First-principles data

According to rev-vdW-DF2//r²SCAN+rVV10, the reaction HF(g) → HF(surface, split or whole) on hydroxylated m-ZrO2(-111) (4.5 bridging OH/nm²) after adsorption of 0.8 HF/nm² (cell area 1.33 nm²) (remark: not checked against measurements; a rebuilt layer, which a real surface needn't reach) has a mean reaction energy (from zero up to this coverage) of -1.64 eV.
At the rev-vdW-DF2//r²SCAN+rVV10 level, the reaction HF(g) → F(surface) + 1/2 H2(g) on clean AlN(10-10) surface after uptake of 2.2 F atoms/nm² (cell area 0.93 nm²) (remark: not checked against measurements) shows a mean reaction energy (from zero up to this coverage) of -0.98 eV.
At the HSE06//r²SCAN+rVV10 level, the reaction 1/2 Cl2(g) → Cl(surface) on Si(111) bearing one Cl per top Si atom, following adsorption of 10.4 Cl per nm² (cell area 1.15 nm²) (remark: r2SCAN+rVV10 missed its lab check on metals; a rebuilt layer, which a real surface needn't reach) shows a mean reaction energy (from zero up to this coverage) of -1.35 eV and a mean reaction energy (from 6.9 per nm² up to this coverage) of -1.90 eV.
At the rev-vdW-DF2//r²SCAN+rVV10 level, the reaction O(surface) + H2S(g) → S(surface) + H2O(g) on S-substituted monoclinic HfO2(-111) (5.3 O/nm² replaced, initially bare surface) (cell area 1.31 nm²) (remark: not checked against measurements) shows a mean reaction energy (from zero up to this coverage) of 0.20 eV and a mean reaction energy (from 3.1 per nm² up to this coverage) of 0.53 eV.
At the RPBE//r²SCAN+rVV10 level, the reaction H(g) → H(surface) on initially bare Ir(111), after adsorbing 15.7 H per nm² (0.76 nm² cell) (remark: r2SCAN+rVV10 missed its lab check) shows a mean reaction energy (from zero up to this coverage) of -2.49 eV.
According to r²SCAN+rVV10, the reaction Cl(g) → Cl(surface) on Cl adsorbed on clean Ni(111), coverage 19.2 nm⁻² (cell area 0.62 nm²) (remark: this method missed its lab check; a lower structure may exist; a rebuilt layer, which a real surface needn't reach) has a mean reaction energy (from zero up to this coverage) of -2.90 eV.
At the RPBE//r²SCAN+rVV10 level, the reaction NH2(surface) + 1/2 F2(g) → F(surface) + 1/2 N2(g) + H2(g) on rearranged form of amorphous Si3N4 with NH2 and NH, after replacing 2.6 NH2 per nm² by F (1.16 nm² cell) (remark: not checked against measurements; its edge-sharing tetrahedra may be unusually reactive; one patch of a glass that a learned potential made) shows a mean reaction energy (from zero up to this coverage) of -2.97 eV.
At the rev-vdW-DF2//r²SCAN+rVV10 level, the reaction 1/2 H2(g) → H(surface) on initially bare Al(111), after adsorbing 1.2 H per nm² (0.83 nm² cell) (remark: r2SCAN+rVV10 missed its lab check) shows a mean reaction energy (from zero up to this coverage) of 0.24 eV.
At the RPBE//r²SCAN+rVV10 level, the reaction Br(g) → Br(surface) on Br adsorbed on clean Pt(111), coverage 7.5 nm⁻² (cell area 0.80 nm²) (remark: r2SCAN+rVV10 missed its lab check; a rebuilt layer, which a real surface needn't reach; r2SCAN+rVV10's magnetism here may be an artefact) shows a mean reaction energy (from zero up to this coverage) of -1.86 eV.
According to r²SCAN+rVV10, the reaction Br(g) → Br(surface) on Br adsorbed on clean Ag(100), coverage 9.0 nm⁻² (cell area 1.33 nm²) (remark: this method missed its lab check; a rebuilt layer, which a real surface needn't reach) has a mean reaction energy (from zero up to this coverage) of -2.76 eV.
At the r²SCAN+rVV10 level, the reaction HF(g) → HF(surface, split or whole) on initially bare bixbyite Y2O3(111), after adsorbing 3.1 HF per nm² (1.94 nm² cell) (remark: not checked against measurements) shows a mean reaction energy (from zero up to this coverage) of -2.68 eV and a mean reaction energy (from 1.5 per nm² up to this coverage) of -2.38 eV.
According to RPBE//r²SCAN+rVV10, the reaction OH(surface) + HF(g) → F(surface) + H2O(g) on 4H-SiC(0001), with one OH on each top Si atom, after replacing 1.0 OH per nm² by F (0.98 nm² cell) (remark: r2SCAN+rVV10 missed its lab check on metals; on the hexagonally stacked one of this polytype's two terraces; the starting surface has a lower form) has a mean reaction energy (from zero up to this coverage) of -0.30 eV.
According to (RPA+rSE)@PBEsol//r²SCAN+rVV10, the reaction H(surface) + HF(g) → F(surface) + H2(g) on Si0.5Ge0.5(100)-(2×1) with one H per dimer atom, after substituting F for 4.9 H per nm² (cell area 1.23 nm²) (remark: r2SCAN+rVV10 missed its lab check on metals; a rebuilt layer, which a real surface needn't reach; one random arrangement of the alloy) has a mean reaction energy (from zero up to this coverage) of -0.94 eV.
According to rev-vdW-DF2//r²SCAN+rVV10, the reaction OH(surface) + HF(g) → F(surface) + H2O(g) on hydroxylated wz-ZnO(0001) with a bridging OH density of 5.6 nm⁻², after 1.8 nm⁻² of the OH were replaced by F (cell area 1.08 nm²) (remark: not checked against measurements; the polar slab has an unscreened field) has a mean reaction energy (from zero up to this coverage) of -0.45 eV and a mean reaction energy (from 0.9 per nm² up to this coverage) of -0.52 eV.
According to rev-vdW-DF2//r²SCAN+rVV10, the reaction 1/2 F2(g) → F(surface) on clean TiN(100) surface after uptake of 2.8 F atoms/nm² (cell area 0.71 nm²) (remark: not checked against measurements) has a mean reaction energy (from zero up to this coverage) of -4.28 eV and a mean reaction energy (from 1.4 per nm² up to this coverage) of -4.24 eV.
At the r²SCAN+rVV10 level, the reaction 1/2 S2(g) → S(surface) on S adsorbed on clean Ru(0001), coverage 7.9 nm⁻² (cell area 0.76 nm²) (remark: this method missed its lab check) shows a mean reaction energy (from zero up to this coverage) of -3.17 eV and a mean reaction energy (from 5.3 per nm² up to this coverage) of -2.53 eV.